{"formula": "free pair of neutral chlorine and gallium atoms", "case": "lowest electronic state found, interaction energy divided by the bare nuclear Coulomb repulsion", "xc": "scalar-relativistic r²SCAN", "remark": "not checked against measurements", "interatomic screening function at 1.1 Å separation": 0.00726, "interatomic screening function at 1.2 Å separation": 0.00498, "interatomic screening function at 1.3 Å separation": 0.00322, "interatomic screening function at 1.4 Å separation": 0.00189, "interatomic screening function at 1.5 Å separation": 0.000896, "interatomic screening function at 1.6 Å separation": 0.000166}
{"formula": "free pair of neutral manganese and xenon atoms", "case": "lowest electronic state found, interaction energy divided by the bare nuclear Coulomb repulsion", "xc": "scalar-relativistic r²SCAN", "remark": "not checked against measurements", "interatomic screening function at 0.3 Å separation": 0.130, "interatomic screening function at 0.35 Å separation": 0.103, "interatomic screening function at 0.4 Å separation": 0.0824, "interatomic screening function at 0.45 Å separation": 0.0668, "interatomic screening function at 0.5 Å separation": 0.0535, "interatomic screening function at 0.6 Å separation": 0.0346}
{"formula": "free pair of neutral yttrium and barium atoms", "case": "lowest electronic state found, interaction energy divided by the bare nuclear Coulomb repulsion", "xc": "scalar-relativistic r²SCAN", "remark": "not checked against measurements", "interatomic screening function at 1.4 Å separation": 0.00280, "interatomic screening function at 1.5 Å separation": 0.00209, "interatomic screening function at 1.6 Å separation": 0.00155, "interatomic screening function at 1.8 Å separation": 0.000814, "interatomic screening function at 2 Å separation": 0.000398, "interatomic screening function at 2.2 Å separation": 0.000172}
{"formula": "an isolated pair of neutral Be and Rh atoms", "case": "lowest electronic state found, the interaction energy over the bare nuclei's repulsion", "xc": "scalar-relativistic r²SCAN", "remark": "not checked against measurements", "interatomic screening function at 0.9 Å separation": 0.0159, "interatomic screening function at 1 Å separation": 0.0103, "interatomic screening function at 1.1 Å separation": 0.00654, "interatomic screening function at 1.2 Å separation": 0.00403, "interatomic screening function at 1.3 Å separation": 0.00211, "interatomic screening function at 1.4 Å separation": 0.000668}